Computed values

Sn2Ge3SeTe4 (100) (space group Imm2, No. 44) (4.2 Å thick film) was studied in TM, where its VBM depth below vacuum equals 4.4 eV. Within HSE06 hybrid DFT, an isolated sheet of cadmium diiodide is found to have a VBM depth below vacuum of 7.0 eV. silver aluminum diselenide (11-20) (space group P3m1, No. 156) (3.7 Å thick film) was studied in DFT (PBEsol), where its VBM depth below vacuum equals 5.8 eV. Within r²SCAN+D3(BJ), a sheet of Ga8Te3Se5 (space group Cm) (1 layer) (remark: doubtful) is found to have a VBM depth below vacuum of 5.8 eV.